We ran r²SCAN+rVV10 on monoclinic C10H10N4O [Cc, No. 9] and found that its electron effective mass mn* (density of states) is 15 m_0, its effective conduction band density of states (300 K) is 1.5e+21 cm⁻³, its energy distance from the lowest conduction band to the next is 0.00 eV, its hole mass is 4.4 m_0, its effective hole mass for density of states calculations is 9.0 m_0 and its valence band effective density of states Nv at 300 K is 6.8e+20 cm⁻³.